[r²SCAN] Na3HfV2S6 (sodium hafnium vanadium sulfide) (C2/m): electron effective mass along an axis tilted 5 degrees from [101] = 7.5 mₑ, electron effective mass m_e* along the b direction = 29 mₑ
[r²SCAN] NbPdAu (I4mm): Re(ε) at 633 nm = -11, ε_2 at 633 nm = 18
[r²SCAN] NbPtAu (Cmcm): E_form = -0.39 eV per atom
[r²SCAN] Sr6Bi2Ga12O27 (R3): electron density-of-states effective mass = 4.1 mₑ, effective DOS N_c (T = 300 K) = 2.1e+20 cm⁻³, energy offset of the second conduction band from the first = 0.18 eV, valence band DOS mass = 12 mₑ, 300 K effective density of valence-band states N_V = 1.1e+21 cm⁻³, splitting of the top two valence bands = 0.36 eV
[HSE06] Rb3HgGe2Br9 (P-3m1): calculated minimum vertical gap between the valence and conduction bands = 1.35 eV, calculated band gap in the presence of spin-orbit coupling = 1.03 eV, calculated minimum direct band gap with spin-orbit coupling = 1.35 eV
[r²SCAN] BaSr2 (Pnma): crystallographic density D_x = 2.87 g cm⁻³
[HSE06] C18H12CrN3O2 (P-1): calculated energy gap = 2.56 eV
[HSE06] KLiPuCl6 (potassium lithium plutonium chloride) (P-31c): calculated energy gap = 2.98 eV
[r2SCAN+rVV10] SrAg2SnSe4 (strontium silver tin selenide) (I222): average Bader charge of Ag = 0.29 e, average Bader charge of Sr = 1.57 e, average Bader charge of Sn = 1.27 e, average Bader charge of Se = -0.86 e
[r2SCAN+rVV10 shifted to the HSE06 gap] C5H5CuIN3O (C2/c): static refractive index n(0) = 1.98, high-frequency relative permittivity = 3.91, real part of the complex refractive index at 589 nm = 2.11, long-wavelength Δn = 0.257, Δn at 589 nm = 0.467, E_onset (direct absorption, α = 1/μm) = 1.60 eV
[r2SCAN+rVV10] C4H16As2N2O8 (P21/c): number of 2p electrons per carbon atom in filled states = 2.9, carbon 2p band centre (filled states only, valence band top at zero) = -4.50 eV, number of 1s electrons per hydrogen atom in filled states = 0.5, hydrogen 1s band centre (filled states only, valence band top at zero) = -5.24 eV, number of 4s electrons per arsenic atom in filled states = 0.6, arsenic 4s band centre (filled states only, valence band top at zero) = -8.38 eV
[r2SCAN+rVV10] Pa3Sb4 (I-43d): Pa-projected spin moment magnitude from a calculation with spin-orbit coupling = 0.73 Bohr magnetons, total spin magnetic moment with spin-orbit coupling = 2.68 μB per formula unit